First-principles data

We ran PET-MAD-S 1.6 (machine-learned potential) on Zr2Ti2MoC4 in Cm (biaxially strained by -4.5% in the (001) plane) and found that its ΔE vs. the undeformed cell is 78.14 meV per atom and its average in-plane stress (tensile positive) is -24.44 GPa.
When Ti2ZnN in P63/mmc (-1% biaxial strain in the (0001) plane) is calculated with CHGNet 0.3.0 (machine-learned potential), the ΔE vs. the undeformed cell is 1.359 meV per atom and the average in-plane stress (tensile positive) is -1.785 GPa.